We ran PET-OMat-S+D3(BJ) (machine-learned potential) on ScInAl2N4 (P4/mmm) and found that its formation enthalpy is -1.0 eV/atom. When monoclinic Ag3CsS2 (No. 12) is calculated with GGA-PBEsol, the formation enthalpy is -0.4 eV/atom. We ran r²SCAN on HfGeO4 (P-4m2) and found that its formation enthalpy is -2.6 eV/atom. When monoclinic B8FeMn (No. 12) is calculated with PET-OMat-S (machine-learned potential), the formation enthalpy is -0.2 eV/atom. We ran AM05 on tetragonal S2Sb2SnTe2 (No. 119) and found that its formation enthalpy is -0.1 eV/atom. When hexagonal CRuTi (No. 189) is calculated with GGA-PBE, the formation enthalpy is -0.3 eV/atom. We ran PBEsol+D3(BJ) on tetragonal potassium tetrafluoroaurate(III) (KAuF4) (No. 140) (remark: doubtful: it includes the strain energy of another functional's geometry) and found that its formation enthalpy is -1.7 eV/atom. When tetragonal Al2Co2CuIr (No. 115) is calculated with revPBE (remark: not the ground state; doubtful), the formation enthalpy is 0.1 eV/atom.